First-principles data

Within r2SCAN+rVV10, the reaction Ge-H* + HfCl4 → Ge-Cl* + HfHCl3 on (2×1)-reconstructed Si0.5Ge0.5(100) with each dimer atom capped by one H (simulation cell cross-section 1.22 nm²) (remark: one random arrangement of the alloy) is found to have a d_TS(Ge–Cl) of the bond formed in the reaction of 2.45 Å, a d_TS(Hf–H) of the bond formed in the reaction of 1.88 Å, a Ge–H separation at the saddle point for the bond that breaks of 2.05 Å and a lower bound on the imaginary frequency of the transition state of 59 cm^-1.
Within HSE06, a Sn_Se center in sphalerite zinc selenide (each chemical potential set to the energy per atom of the pure element) (remark: not checked against measurements) is found to have a defect formation enthalpy with the Fermi energy at midgap of 4.37 eV, an energetically most favorable charge state, Fermi level halfway between VBM and CBM of 0.00 e, a formation energy (charge +4, Fermi level at VBM) of 2.03 eV, a formation energy (charge +3, Fermi level at VBM) of 2.44 eV, a formation energy (charge +1, Fermi level at VBM) of 3.38 eV and a formation energy (charge 0, Fermi level at VBM) of 4.37 eV.
A Ga atom (bonded to 4 O; 3.45 Å from the defect) at interstitial H (charge -1; as a hydroxyl; nearest metals Ga at 2.4 Å, In at 2.6 Å, In at 2.7 Å, In at 3.2 Å and In at 3.2 Å) in amorphous In-Ga-Zn oxide (In:Ga:Zn = 2:2:1) was studied in LAK on r2SCAN geometries (remark: such values missed their lab check; a learned potential made the glass; metals trap two of the electrons, and in HSE06 such forms are almost never as stable as charge +1; includes a lasting rearrangement of the glass), where its ⁷¹Ga QCC (C_Q) equals -18.2 MHz.
Within r2SCAN+rVV10//rev-vdW-DF2, the reaction SiCl4* → SiCl3* + Cl* on Si-terminated CoSi2(111) (remark: the same calculation in rev-vdW-DF2 missed its lab check) is found to have an E_TS − E_IS, with the adsorbed reactant as initial state of 1.06 eV and a transition-state energy relative to the gas-phase reactant of 0.64 eV.
Within a collision-limit estimate on ωB97M-V//PBE0-D3(BJ), the gas-phase reaction HfCl3(OSiMe3) → HfCl3 + OSiMe3 (remark: not checked against measurements) is found to have a log₁₀ of the upper-bound high-pressure-limit rate coefficient in s⁻¹ at 200 °C of -45.4, a log₁₀ of the upper-bound high-pressure-limit rate coefficient in s⁻¹ at 300 °C of -34.1 and a log₁₀ of the upper-bound high-pressure-limit rate coefficient in s⁻¹ at 400 °C of -26.2.
Within transition-state theory on rev-vdW-DF2//r2SCAN+rVV10, tetrakis(dimethylamido)hafnium adsorbed on a full inhibitor layer of benzenethiol (bound by PhSH → C6H5* + S* + ½ H2; 1.9 per nm²), less one molecule per cell, on bare (0001) face of ruthenium (in-plane cell area 1.57 nm², pressure of the gas 10 Pa) (remark: not checked against measurements; with estimated vibrations) is found to have a log10(equilibrium coverage) of the molecularly adsorbed species at 250 °C, as a fraction of sites and with reactions neglected of -5.9.
2H-WS2 (P63/mmc) with N on 6.25% of the S sites (2.3×10²¹ cm⁻³) (bulk layered crystal, periodic array of neutral dopants, at the undoped r2SCAN+rVV10 lattice, no spin-orbit coupling) was studied in LAK on r2SCAN+rVV10 geometries (remark: not checked against measurements; its carriers are neither clearly free nor bound), where its energy of the conduction valley at 0.25 of the way from K to H relative to the band edge (undoped host) equals 0.164 eV and its change on doping in the energy of the conduction valley at 0.25 of the way from K to H relative to the band edge equals -0.254 eV.
HfCl4 adsorbed on a full inhibitor layer of 3-hexyne (bound by hexyne → C6H9* + ½ H2; 2.8 per nm²) on bare TiN(100) (1.78 nm² cell) was studied in r2SCAN+rVV10 (remark: its electronic state is in doubt), where its closest Hf···H contact, Hf of the molecule to H of an inhibitor equals 2.48 Å, its z-position of the precursor Hf relative to the top heavy atom of the undisturbed layer equals 1.6 Å and its net Bader charge of the adsorbed molecule equals -0.02 e.
A Ru_i center in sapphire (alumina) (net spin moment: 1 μB for charge +1, 2 μB for charge 0) was studied in DD-r2SCAN + one-dimensional multiphonon theory with HSE06 coupling (remark: the spin is unsure; near or past the s-wave limit, so it only shows fast capture; such values missed their lab check badly, and real capture can be far faster), where its direct MPE electron capture cross section at room temperature (initial charge +1) equals 5e-15 cm².
TiO2 in the anatase structure with Ti-site substitution of 6 Ge per 8 f.u. (one special quasirandom structure, unstressed, C2/m, a ≤ b in the ideal anatase setting, single-domain constant-strain response at 0 K) was studied in LDA (remark: the same calculation in r2SCAN+rVV10 missed its lab check), where its mean static relative permittivity equals 14.0, its static κ along the a axis equals 15.0, its static permittivity in the b direction equals 16.1 and its static relative permittivity along the c axis equals 11.0.
Within ωB97M-V/C-PCM//B3LYP-D4, the aqueous cleavage of the Si-O bond of Si(OH)F2-OSiH3 (a cluster model of SiO2) by water (helped by H2PO4⁻) (3 further explicit waters, etchant at 1 mol/L, an alternative to the lowest path found, associative path) (remark: this method missed its lab check) is found to have an effective activation Gibbs energy at 25 °C (maximum rise above the lowest preceding minimum, reactants included) of 42.4 kJ/mol.
Within PBEsol with a finer k-mesh on r2SCAN+rVV10 geometries, the short-circuited MoN(0001)/Pca2_1-ZrO2(111)/MoN(0001) heterostructure with each electrode terminated by its N plane (6 cation monolayers, single-domain state, abrupt contacts to NiAs-type MoN strained onto the film, P defined relative to centrosymmetric cubic fluorite) (remark: the same calculation in r2SCAN+rVV10 missed its lab check; an electrode reconstructed; includes any change in the interface's bonding) is found to have a Φ_n(P away from electrode) − Φ_n(P toward electrode) of 0.26 eV.
Within optB88-vdW//rev-vdW-DF2, the decomposition of surface-bound BHCl2 to surface-bound BHCl and chlorine adatom on Rh(111) (remark: not checked against measurements) is found to have an energy change of the surface reaction, each species adsorbed on its own of -0.29 eV.
Within HSE06 on r2SCAN+rVV10 geometries, antipolar Pbca Hf0.5Zr0.5O2 co-doped with 6.25% Gd and 6.25% Sc on the cation sublattice and charge-compensated by 3.12% vacancies on the O sublattice (stress-free, Hf14Zr14Gd2Sc2O62 SQS supercell, one configuration) (remark: not checked against measurements; 4f levels left out) is found to have a calculated bandgap (counting any defect levels) of 5.3 eV.
the gas-phase dissociation SiHMeCl2⁻ → SiMeCl2⁻ + H was studied in ωB97M-V//ωB97X-D3(BJ) (remark: not checked against measurements; the ion is at best metastable), where its ΔE_diss(0 K) equals 1.67 eV.
Within DD-PBE0 on HSE06 geometries, H_i-N_O in anatase titanium dioxide [I41/amd, No. 141] (charge +1, spin 1/2, about Cs symmetry, nucleus: O with 3 Ti at 1.83 to 2.01 Å, 4.28 Å from the atom with the most spin) (remark: this charge is never the stable one) is found to have an isotropic hyperfine interaction with the oxygen-17 nucleus of -2.46 MHz, an electron–nuclear dipolar coupling constant T for ¹⁷O (A∥ = A_iso + 2T) of -3.19 MHz, a C_Q(¹⁷O) of 1.43 MHz and a Voronoi spin population of the atom of 0.018 electrons.